DFT results

Calculations on LaCrReO6 (No. 163) with r2SCAN+U yield a splitting between the top valence band and the next same-spin band of 0.00 eV.
With r2SCAN, we obtain for KCoRhSe3 (No. 11) a splitting between the top valence band and the next same-spin band of 0.01 eV.
With r2SCAN+rVV10, we obtain for TlCuAsCl6 (No. 5) a splitting between the top valence band and the next same-spin band of 0.04 eV.
Calculations on Li2CoCrO4 (P2/m) with r2SCAN+U yield a splitting between the top valence band and the next same-spin band of 0.03 eV.
With r2SCAN+U, we obtain for Sr2GdWO6 (No. 12) a splitting between the top valence band and the next same-spin band of 2.24 eV.
Calculations on K2ZnMnCl6 (No. 148) with r2SCAN+U yield a splitting between the top valence band and the next same-spin band of 0.38 eV.
With r2SCAN+rVV10, we obtain for C18H34MnN4O14 (No. 2) a splitting between the top valence band and the next same-spin band of 0.27 eV and an energy spacing ΔE between the α- and β-spin valence-band tops of 1.63 eV.
With r2SCAN+U+rVV10, we obtain for Rb3NaFe2Cl8 (C2/m) a splitting between the top valence band and the next same-spin band of 0.01 eV.
Calculations on C20H20N6NiO10 (No. 2) with r2SCAN+rVV10 yield a splitting between the top valence band and the next same-spin band of 0.31 eV and an energy spacing ΔE between the α- and β-spin valence-band tops of 0.18 eV.
Calculations on SrReCl6 (No. 148) with r2SCAN+rVV10 yield a splitting between the top valence band and the next same-spin band of 0.06 eV.
With r2SCAN+rVV10, we obtain for K3Tl2US6 (P-1) a splitting between the top valence band and the next same-spin band of 0.05 eV.
With r2SCAN+U, we obtain for GdCrSO6 (No. 163) a splitting between the top valence band and the next same-spin band of 0.00 eV.